First-principles data

transition-state theory on ωB97M-V//r²SCAN+rVV10 run on amorphous SiO2 with 4.1 OH/nm², reaction OH* + EtSH → SEt* + H2O (EtSH = ethanethiol), 10 Pa gas pressure, 1.45 nm² cell (remark: r2SCAN+rVV10 missed its lab check on sticking probabilities; one patch of a glass that a learned potential made; the slab has a lower form) finished: Arrhenius activation energy of the surface reaction starting from the adsorbed state at 250 °C = 1.88 eV, log10[k(250 °C)/s⁻¹] for the adsorbed precursor state reacting = -6.6, log10 of the reverse rate constant in s⁻¹ at 250 °C = 5.1, lg of the reactive collision probability at the surface at 250 °C = -16.2
transition-state theory on optB88-vdW//r²SCAN+rVV10 run on amorphous Al2O3 with 7.2 OH per nm², reaction O-H* + Ru(EtCp)2 → O-Ru(EtCp)* + EtCpH (Ru(EtCp)2 = bis(ethylcyclopentadienyl)ruthenium) at a full inhibitor layer of acetic acid (bound by AcOH + OH* → C2H3O2* + H2O; 5.4 per nm²), less one molecule per cell,, 1.11 nm² cell, gas at 10 Pa (remark: not checked against measurements; from a constrained structure, not a true saddle; one patch of a glass that a learned potential made; the reference layer relaxed to a lower form; the slab has a lower form; with estimated vibrations) finished: Arrhenius activation energy of the surface reaction starting from the adsorbed state at 250 °C = 2.47 eV, log10[k(250 °C)/s⁻¹] for the adsorbed precursor state reacting = -11.9, log10 of the reverse rate constant in s⁻¹ at 250 °C = 7.1, lg of the reactive collision probability at the surface at 250 °C = -20.0